[DFT-r2SCAN] La3NiRh3Ge4 (Immm), random solid solution: volume = 20.2 Å³/atom
[r2SCAN+rVV10] rhombohedral Ba3Pt2 (R-3m): volume = 39.8 Å³/atom
[DFT-r2SCAN] Co21Ge1.5W0.5B6 (Fm-3m), random solid solution: volume = 9.7 Å³/atom
[DFT-r2SCAN] AgAlxGa1−xSe2 (x = 0.875) (I-42d), random solid solution: volume = 24.6 Å³/atom
[DFT-r2SCAN] hexagonal TiAs (P6_3/mmc): volume = 17.3 Å³/atom
[DFT-r2SCAN] ScVxP1−xO4 (x = 0.75) (I4_1/amd), random solid solution: volume = 11.4 Å³/atom
[r2SCAN+rVV10] orthorhombic ZrSe5 (Cmcm): volume = 26.3 Å³/atom
[DFT-r2SCAN] Cu5Sc5O13 (P1): volume = 11.6 Å³/atom